{"formula": "InGaZnO4 in the amorphous state", "case": "O atom (neighbours Ga at 1.82 Å (which has 4 O), Zn at 1.95 Å (4 O), In at 2.12 Å (6 O); 3.06 Å from the defect) at an O vacancy holding one H (charge -1; as H on metal; the missing O was bonded to 1 In and 3 Ga; nearest metals Ga at 2.0 Å, Ga at 2.2 Å, Ga at 2.5 Å, In at 2.5 Å and In at 2.9 Å)", "xc": "DFT-r2SCAN", "remark": "such values missed their lab check; a learned potential made the glass; metals trap two of the electrons, and in HSE06 such forms are almost never as stable as charge +1", "¹⁷O quadrupolar coupling constant C_Q [MHz]": 4.01, "electric-field-gradient (EFG) asymmetry η": 0.27}